DFT results

compound & space group & case & functional & remark & result \\
\hline
Ta2AlC MAX phase & P63/mmc & Cd substituting for Al, 1 in 8 & LDA & doubtful: it includes the strain energy of another functional's geometry & energy of substitution 0.91 eV \\
Ti2RuAl3 & P63/mmc & (10-10) surface, 13.2 Å film & PBEsol & - & surface energy σ 1.70 J m⁻² \\
Cs$_{2}$GeAs$_{2}$ & Ibam & neutral Ge antisite on the As site, supercell of 30 atoms & HSE06 & - & theoretical widest DOS gap near the Fermi level E$_{F}$ 0.940 eV; theoretical occupied-unoccupied gap 0.940 eV; total spin magnetic moment of the cell 1 Bohr magnetons; max. atomic spin moment m$_{s}$ 0.295 Bohr magnetons \\
Ti$_{4}$Al$_{7}$Ge & C2 & pair in the middle configuration & HSE06 & - & DOS within ~0.4 eV of E$_{F}$ 0.376 states/eV per atom \\